Simulation summary

crystal; space group; system; theory; total magnetic moment per atom [μB per atom]
W₆Mn₆C; Fd3̄m, cubic; -; PBE; 0.00
TlV₃O₈; P2₁/m, monoclinic; -; PBE+U; 0.00
EuSnNP; P3m1, trigonal; -; PBE; 1.61
lithium nickel phosphate; R3̄, rhombohedral; -; PBE; 0.00
TiCo; Pm3̄m, cubic; -; PBEsol; 0.34
MnFePtNi₅; Pmm2, orthorhombic; -; PBEsol; 1.22
WMn; Cmm2; -; PBEsol; 0.60
In₂Mn₂N₃Cl₃; P6̄m2, hexagonal; on the lattice of Y2Mn2N3Cl3; LDA; 0.69
CsFe2SiAs; I4mm; spins ferromagnetic; PBEsol; 0.48
Mg₂MnO₄; Pbam, orthorhombic; -; PBE+U; 0.43
RhNi; R3̄m, rhombohedral; on the lattice of CoNi; LDA; 0.00
CdMnTe₂; Cmmm, orthorhombic; -; PBE0; 0.02
manganous chloride; C2/m, monoclinic; -3.6% biaxial strain in the (001) plane, other dimensions held; LDA; 0.00
Li₃MnO₃; P4₂/mnm, tetragonal; -; PBE+U; 0.00
ZrVTe₈; P422, tetragonal; -; PBEsol; 0.07
FeNiO₂; R3̄m, rhombohedral; -; r2SCAN; 1.50